Simulation summary

At the HSE06+D3(BJ) level, TiAs2O6Br2 (P-3) (remark: doubtful: the cells may differ in a second way, such as a distortion that only some of them made, so their differences needn't come from the stated change) shows a min. optical phonon freq. at Γ (imag. as negative) of 47.80 1/cm.
At the DFT (PBEsol) level, Cs2ZrBr5Cl (No. 8) shows an εs of 8.8.
At the PET-OMAD-S+D3(BJ) (machine-learned potential) level, ZrRhAs (No. 216) (remark: without LO-TO splitting) shows a highest phonon wavenumber at q = 0 (without LO–TO splitting) of 233 1/cm.
At the PET-OMat-S (machine-learned potential) level, CsYSTe (No. 160) shows a min. optical phonon freq. at Γ (imag. as negative) of 51.48 1/cm.
At the HSE06 hybrid DFT level, chalcopyrite CdSiAs2 (applied [110]–[001] shear of +4.5%) shows a calculated electronic band gap of 1.28 eV. In experiments on unstrained CdSiAs2 (chalcopyrite, I-42d), the band gap is 1.55 eV.
At the SevenNet-0 (machine-learned potential) level, Li2Ca2Br3Cl3 (P1) shows an atomic volume of 27.0 Å³ per atom.
According to DFT (PBEsol), BaB2PbO6 (No. 148) ((10-10)-plane biaxial strain: +3%) has an E_strain of 10.14 meV/atom and a ⟨σ∥⟩ (tension positive) of 3.902 GPa.
At the PET-MAD-S 1.6 (machine-learned potential) level, A15 V3Sn (No. 223) (-1% uniaxial deformation along [110]) shows a min. optical phonon freq. at Γ (imag. as negative) of 77.96 1/cm.
According to DFT (PBEsol), Sc3CoNiZn (No. 139) has an atomic volume of 15.9 Å³ per atom.
According to r2SCAN meta-GGA, InAl3P2As2 (Pmm2) has a calculated density of 3.692 g/cc, an average nearest-neighbour interatomic distance of 2.433 angstrom, a unit cell dimension a of 4.009 angstrom, a unit cell dimension b of 4.022 angstrom, a lattice constant c of 11.37 angstrom and a mean bond length between the In site and its 4 nearest neighbours of 2.568 angstrom.
According to DFT (PBEsol), MgAg2GeS4 (No. 121) (remark: doubtful) has an εs of 9.4.
According to PET-MAD-S 1.6 (machine-learned potential), In2Ga2S2TeSe (Pm) (remark: doubtful: it relaxed to a cell whose proportions differ from the given one's by over 8%) has a shear sound speed (polycrystalline) of 1.862 km/s and a Debye temperature ΘD from the average sound velocity of 204.4 K.
At the HSE12s level, Cu2TlAlS4 (No. 121) shows a calculated electronic band gap of 1.21 eV.
According to revPBE0, TiPdGe (No. 216) (under biaxial strain of +1.5% in the (110) plane, other dimensions fixed) has a calculated electronic band gap of 1.54 eV.
At the HSE06 hybrid DFT level, ordered Ga0.75Al0.25Sb0.25As0.75 (No. 25) shows an atomic volume of 24.4 Å³ per atom.
According to DFT (PBEsol), ordered Mg2Zn0.5Cd0.5As2 (No. 8) has a K0 of 54 GPa.
At the DFT (PBEsol) level, BeCd2S2Se (I-4m2) shows an elastic stiffness constant C13 of 58.17 GPa, an elastic stiffness constant C33 of 98.04 GPa, an elastic stiffness constant C44 of 26.13 GPa, a Poisson's ratio (Hill) of 0.348, a polycrystalline longitudinal sound velocity of 4.497 km/s and a shear sound speed (polycrystalline) of 2.170 km/s.
According to r2SCAN meta-GGA, SnZn4S5 (No. 44) has an electron band mass of 0.70 m_0.
According to r2SCAN meta-GGA, ordered MgSn0.5Si0.5N2 (No. 121) (at p = 15 GPa) has a unit cell dimension a of 4.403 angstrom, a lattice constant c of 9.209 angstrom, a calculated density of 4.677 g/cc, an average nearest-neighbour interatomic distance of 1.837 angstrom, a shortest Si–X distance (X in the first shell) of 1.731 angstrom and a maximum distance from Si to its first-shell neighbors of 1.731 angstrom.
According to RPA@r2SCAN, V4Cr (R-3m) has a formation energy from the elements of -0.03 eV atom⁻¹.
At the r2SCAN meta-GGA level, ZnPdPtSi2 (No. 5) shows an atomic volume of 16.0 Å³ per atom.
According to HSE06 hybrid DFT, CoZn3 (I4/mmm) (remark: doubtful: a missing or small moment may come from starting with too little spin, or none; without LO-TO splitting) has a highest phonon wavenumber at q = 0 (without LO–TO splitting) of 220 1/cm.
At the DFT-LDA level, SrOBr (No. 12) (at p = 3 GPa) shows a min. optical phonon freq. at Γ (imag. as negative) of 89.70 1/cm.
At the DFT (PBEsol) level, rock-salt SrSe (No. 225) shows a calculated electronic band gap of 2.02 eV. Experimentally, it has an optical gap of 3.73 eV (NaCl type, 300 K, absorption edge).